DFT results

DFT (PBE) run on TiTaC2 in R-3m finished: density of states within about 0.4 eV of the Fermi energy = 0.299 states/eV per atom
DFT (r2SCAN) run on Mo₂TiSiC₄ in P3m1, substitutional Ta impurity at the Mo site (site 4 of 4), doped with 8.33% tantalum finished: density of states within about 0.4 eV of the Fermi energy = 0.462 states/eV per atom
DFT (PBE) run on A15 Zr3Au in Pm-3n, neutral Zr vacancy, 32-atom cell (remark: doubtful: the average over energy may be far from the value at the Fermi level itself, and can even change the other way) finished: density of states within about 0.4 eV of the Fermi energy = 1.031 states/eV per atom
PW91 run on ordered Hf₀.₂₅Zr₀.₅Ti₀.₂₅N in P4/mmm, substitutional W impurity at the Zr site, doped with 25% tungsten finished: density of states within about 0.4 eV of the Fermi energy = 0.391 states/eV per atom
rev-vdW-DF2 run on Ti₂HfN₃ in Immm, substitutional P impurity at the N site (site 2 of 2), doped with 6.67% phosphorus finished: density of states within about 0.4 eV of the Fermi energy = 0.433 states/eV per atom
DFT (r2SCAN) run on Ge, substitutional As impurity, doped with 6.25% arsenic finished: density of states within about 0.4 eV of the Fermi energy = 0.192 states/eV per atom
DFT (PBE) run on PtTiSe₄ in P3̄m1, substitutional Sc impurity at the Ti site, substitution level 1/4 finished: density of states within about 0.4 eV of the Fermi energy = 0.230 states/eV per atom
rev-vdW-DF2 run on L12 AuPd₃ in Pm3̄m (remark: doubtful) finished: density of states within about 0.4 eV of the Fermi energy = 1.151 states/eV per atom
DFT (r2SCAN) run on Cr₂Ti₃N₅ in R3̄m, substitutional C impurity at the N site (next to 6 Ti), doped with 6.67% carbon (remark: not the ground state) finished: density of states within about 0.4 eV of the Fermi energy = 0.266 states/eV per atom, spin polarisation of the electronic states near the Fermi level = -14.67 %, net spin magnetisation per cell = 15.37 μ_B, largest atomic spin magnetic moment = 2.342 μ_B
r²SCAN+rVV10 run on Zr₂As₃Se in P4mm, substitutional Cl impurity at the Se site, substitution level 1/4 finished: density of states within about 0.4 eV of the Fermi energy = 0.247 states/eV per atom
DFT (r2SCAN) run on Si₂CGe in P3m1, neutral Si-on-C antisite defect (site 2 of 2), 32 atoms/cell (remark: doubtful) finished: density of states within about 0.4 eV of the Fermi energy = 0.116 states/eV per atom
DFT (r2SCAN) run on ZrTi2PdSi4 in Pm finished: density of states within about 0.4 eV of the Fermi energy = 0.566 states/eV per atom
DFT (PBE) run on B1 ScSb finished: density of states within about 0.4 eV of the Fermi energy = 0.204 states/eV per atom
DFT-LDA run on Sn₃MoS₈ in R3̄m, substitutional P impurity at the S site (next to 3 Sn), substitution level 1/16 (remark: doubtful: the average over energy may be far from the value at the Fermi level itself, and can even change the other way) finished: density of states within about 0.4 eV of the Fermi energy = 0.460 states/eV per atom
DFT (PBE) run on ordered W₀.₅Mo₀.₅N in Pmm2, substitutional Sb impurity at the W site, doped with 12.5% antimony finished: density of states within about 0.4 eV of the Fermi energy = 0.482 states/eV per atom
MS2 run on AlPdLi₂ in F4̄3m, neutral Li-on-Pd antisite defect, 32 atoms/cell (remark: doubtful) finished: density of states within about 0.4 eV of the Fermi energy = 0.360 states/eV per atom
DFT (PBE) run on VHfO₄ in P2₁/c finished: density of states within about 0.4 eV of the Fermi energy = 0.412 states/eV per atom, spin polarisation of the electronic states near the Fermi level = 98.68 %, largest atomic spin magnetic moment = 0.995 μ_B
DFT (PBEsol) run on Ag₃Zn in P6₃/mmc, substitutional Cu impurity at the Zn site, doped with 16.7% copper (remark: doubtful) finished: density of states within about 0.4 eV of the Fermi energy = 0.258 states/eV per atom
DFT (PBE) run on Sn₃Cd₃Ni₂PtAg in Pm finished: density of states within about 0.4 eV of the Fermi energy = 0.349 states/eV per atom, enthalpy of mixing ΔH_mix from the Pm end members Pt₂Ni₂Cd₃Sn₃ and Ag₂Ni₂Cd₃Sn₃ = 4.701 meV atom⁻¹
DFT (r2SCAN) run on rock-salt NbC in Fm-3m (remark: doubtful) finished: density of states within about 0.4 eV of the Fermi energy = 0.351 states/eV per atom
DFT-LDA run on MoReS₂Te₂ in P3m1 finished: density of states within about 0.4 eV of the Fermi energy = 0.419 states/eV per atom
PW91 run on ordered Cs₀.₅K₀.₅BiO₃ in Fm3̄m finished: density of states within about 0.4 eV of the Fermi energy = 0.368 states/eV per atom
DFT (PBEsol) run on WTaS₂Se₂ in P3m1, neutral F interstitial, 24 atoms/cell (remark: doubtful) finished: density of states within about 0.4 eV of the Fermi energy = 0.337 states/eV per atom
DFT-LDA run on SbTaS₂Se₂ in P6̄m2 finished: density of states within about 0.4 eV of the Fermi energy = 0.562 states/eV per atom
DFT (PBEsol) run on Al₃Hf in C2/m, substitutional Mo impurity at the Hf site, substitution level 1/8 finished: density of states within about 0.4 eV of the Fermi energy = 0.332 states/eV per atom
GFN1-xTB (tight binding) run on TaSi4C5 in P3m1, neutral Si vacancy (site 2 of 4), 40-atom cell finished: density of states within about 0.4 eV of the Fermi energy = 0.319 states/eV per atom
PBE+D3(BJ) run on AgLi5AlSn in R3m, Mg substituting for Ag, 1 in 4 finished: density of states within about 0.4 eV of the Fermi energy = 0.311 states/eV per atom
WC run on NbTiC₂ in P4/mmm (remark: doubtful) finished: density of states within about 0.4 eV of the Fermi energy = 0.319 states/eV per atom, enthalpy of mixing ΔH_mix from the Fm3̄m end members TiC and NbC = -23.89 meV atom⁻¹
LAK run on PbAgPt in Imma finished: density of states within about 0.4 eV of the Fermi energy = 0.529 states/eV per atom
DFT-LDA run on Al₈MoTi₃ in Imm2, neutral B interstitial, 24 atoms/cell finished: density of states within about 0.4 eV of the Fermi energy = 0.495 states/eV per atom
TPSS run on CrB-type NiZr (remark: doubtful: the average over energy may be far from the value at the Fermi level itself, and can even change the other way) finished: density of states within about 0.4 eV of the Fermi energy = 0.820 states/eV per atom
DFT (r2SCAN) run on CoTi in P4/mmm finished: density of states within about 0.4 eV of the Fermi energy = 0.610 states/eV per atom, spin polarisation of the electronic states near the Fermi level = 64.32 %, largest atomic spin magnetic moment = 1.288 μ_B